Crystal; Case; Theory; Remark; Result
H-terminated Si(110) (one H per surface Si atom); etch step (*Si)(*SiH)2SiH + HF(g) → (*Si)(*SiH)SiHF + *SiH2 (HF breaking the Si-Si chain bond), computational cell spanning 1.25 nm² in the surface plane; r2SCAN+rVV10; -; "Si-F distance at the transition state (a bond that the reaction forms) 1.93 Å; Si-H distance at the transition state (a bond that the reaction forms) 1.74 Å; fluorine–hydrogen separation in the transition state for the bond that breaks 1.22 Å; TS bond distance of the Si–Si bond cleaved in the reaction 2.75 Å; lower bound on the imaginary frequency of the transition state 979 cm^-1"
amorphous SiO2 with 4.1 F per nm²; "etch step (*O)SiF3 + CH3F(g) → *OCH3 + SiF4(g) (CH3F breaking the last Si-O back bond; once the site has reacted with 1 HF), at the Si that starts bonded to F at 1.56, F at 1.57, F at 1.57 and O at 1.61 Å, whose 1.61 Å bond breaks, 1.45 nm² cell"; r2SCAN+rVV10; "one patch of a glass that a learned potential made; one site of one small amorphous model; the surface is metastable, as it has a lower form"; "Si-F distance at the transition state (a bond that the reaction forms) 1.71 Å; O-C distance at the transition state (a bond that the reaction forms) 2.23 Å; fluorine–carbon separation in the transition state for the bond that breaks 2.22 Å; silicon–oxygen separation in the transition state for the bond that breaks 1.71 Å; lower bound on the imaginary frequency of the transition state 402 cm^-1"